crystal; space group; method; result
K2TbDySe4; P2/m, #10; r2SCAN+rVV10; me* 0.52 m_e
La2Pd4InAl3; P-4m2, #115; r2SCAN meta-GGA; "hyperbolic window width 0.00 eV; average interband ε₂ between 800 and 2500 nm 42"
Na2CaP2O7; P-1, #2; r2SCAN meta-GGA; "B/G 1.80; vl 5.63 km s⁻¹; transverse speed of sound 3.18 km s⁻¹; average elastic wave velocity vm 3.54 km s⁻¹; Debye temp. 447 K; κph,min 1.2 W/m-K"
SrFeRuAs2; I-4m2, #119; r2SCAN meta-GGA; "shortest Fe–As bond length 2.43 Å; shortest Ru–As bond length 2.43 Å; shortest Sr–As bond length 3.31 Å"